Relaxed structures from a DFT study of the reaction SiCl4(g) → SiCl3* + Cl* (dissociative adsorption) at the two atoms of one dimer (bare Si and bare Si) on otherwise H-covered 3C-SiC(001)-2×1

They can include metastable forms and reference structures, such as a clean host or a free molecule. Learned potentials proposed many of the starting structures, and made any amorphous part.

A slab (C48Cl4H30Si65), relaxed in r2SCAN+rVV10 with the first 48 atoms held:
147
Lattice="12.311 0 0 0 12.311 0 0 0 27.5" pbc="T T F"
H 1.539 1.739 6
H 4.617 1.739 6
H 7.694 1.739 6
H 10.772 1.739 6
H 1.539 4.416 6
H 4.617 4.416 6
H 7.694 4.416 6
H 10.772 4.416 6
H 1.539 7.895 6
H 4.617 7.895 6
H 7.694 7.895 6
H 10.772 7.895 6
H 1.539 10.572 6
H 4.617 10.572 6
H 7.694 10.572 6
H 10.772 10.572 6
Si 1.539 1.21 7.393
Si 4.617 1.21 7.393
Si 7.694 1.21 7.393
Si 10.772 1.21 7.393
Si 1.539 4.946 7.393
Si 4.617 4.946 7.393
Si 7.694 4.946 7.393
Si 10.772 4.946 7.393
Si 1.539 7.365 7.393
Si 4.617 7.365 7.393
Si 7.694 7.365 7.393
Si 10.772 7.365 7.393
Si 1.539 11.101 7.393
Si 4.617 11.101 7.393
Si 7.694 11.101 7.393
Si 10.772 11.101 7.393
C 0 1.539 8.399
C 3.078 1.539 8.399
C 6.156 1.539 8.399
C 9.233 1.539 8.399
C 0 4.617 8.399
C 3.078 4.617 8.399
C 6.156 4.617 8.399
C 9.233 4.617 8.399
C 0 7.694 8.399
C 3.078 7.694 8.399
C 6.156 7.694 8.399
C 9.233 7.694 8.399
C 0 10.772 8.399
C 3.078 10.772 8.399
C 6.156 10.772 8.399
C 9.233 10.772 8.399
Si 3.091 0 9.528
Si 6.144 0 9.526
Si 9.246 0 9.527
Si 12.3 0 9.526
Si 3.087 3.077 9.456
Si 6.142 3.077 9.455
Si 9.245 3.078 9.458
Si 12.298 3.078 9.456
Si 3.089 6.156 9.525
Si 6.147 6.156 9.526
Si 9.252 6.156 9.527
Si 12.298 6.156 9.528
Si 3.088 9.234 9.456
Si 6.142 9.234 9.455
Si 9.245 9.233 9.458
Si 12.298 9.233 9.456
C 1.537 3.078 10.534
C 7.686 3.077 10.533
C 1.537 9.233 10.534
C 7.686 9.234 10.533
C 1.54 0 10.576
C 4.619 0 10.629
C 7.694 0 10.573
C 10.775 0 10.626
C 4.617 3.077 10.586
C 10.773 3.078 10.587
C 1.539 6.155 10.575
C 4.62 6.156 10.628
C 7.699 6.156 10.575
C 10.776 6.155 10.63
C 4.617 9.234 10.586
C 10.773 9.233 10.587
Si 1.538 1.552 11.624
Si 7.696 1.551 11.622
Si 1.535 4.603 11.623
Si 7.739 4.604 11.624
Si 1.535 7.707 11.623
Si 7.739 7.707 11.624
Si 1.539 10.759 11.624
Si 7.696 10.761 11.622
Si 4.618 1.552 11.72
Si 10.773 1.551 11.716
Si 4.608 4.603 11.71
Si 10.771 4.605 11.726
Si 4.608 7.708 11.711
Si 10.771 7.706 11.726
Si 4.618 10.759 11.72
Si 10.773 10.76 11.716
C 0.02 1.546 12.761
C 3.059 1.545 12.76
C 6.179 1.547 12.761
C 9.214 1.541 12.753
C 0.023 4.613 12.767
C 3.058 4.607 12.751
C 6.16 4.604 12.776
C 9.218 4.602 12.757
C 0.023 7.698 12.767
C 3.058 7.704 12.752
C 6.16 7.708 12.776
C 9.218 7.709 12.757
C 0.02 10.765 12.761
C 3.059 10.765 12.76
C 6.179 10.764 12.761
C 9.214 10.77 12.754
Si 6.753 6.156 13.554
Si 0.348 0 13.79
Si 2.73 0 13.79
Si 6.508 0 13.79
Si 8.889 0 13.785
Si 0.349 3.079 13.809
Si 2.731 3.078 13.803
Si 6.527 3.066 13.818
Si 8.91 3.078 13.798
Si 0.348 6.155 13.805
Si 2.738 6.155 13.771
Si 0.349 9.232 13.809
Si 2.731 9.233 13.804
Si 6.527 9.245 13.818
Si 8.91 9.233 13.799
Si 9.076 6.155 13.986
H 3.44 0 15.094
H 5.797 0 15.095
H 9.598 0.002 15.091
H 11.953 0 15.096
H 3.458 3.088 15.1
H 5.799 3.061 15.112
H 9.629 3.063 15.096
H 11.952 3.076 15.114
H 3.491 6.155 15.052
H 11.992 6.155 15.13
H 3.457 9.223 15.1
H 9.626 9.245 15.099
H 11.952 9.235 15.114
H 5.798 9.253 15.11
Cl 5.713 6.191 16.375
Cl 8.296 4.459 17.529
Cl 8.362 7.791 17.574
Si 7.225 6.144 17.767
Cl 6.333 6.137 19.581
